Computed values

compound  method  remark  segregation energy from the same defect in bulk NiSi2 (negative if bound) [eV]
diffusion of the pair of substitutional S and a vacancy on Si sites along the Σ3 (111)[1-10] symmetric tilt grain boundary in fluorite NiSi2  PBEsol  not checked against measurements  -0.12